Simulation summary

## defect complex of an oxygen vacancy and an added hydrogen atom near the a-La$_{2}$O$_{3}$/a-SiO$_{2}$ heterointerface, z = 0.3 Å into amorphous SiO$_{2}$, with z = 0 at interface 1
hybrid DFT (HSE06) results
remark: one site in one model; the passivant doesn't stay bonded at the defect; includes a wider rearrangement of the stack; an unsure charge correction; its depth differs with its charge; this method missed its lab check
transition level above valence band of amorphous La2O3 (+3/+1): 1.61 eV